(110)-oriented SrTiO₃/SrZrO₃ perovskite superlattice, alternating layers 3 and 1 cation planes thick, mechanically free by GGA-PBEsol (remark: not checked against measurements) -> energy relative to 0.75 perovskite SrTiO3 + 0.25 perovskite SrZrO3 72.1 meV per formula unit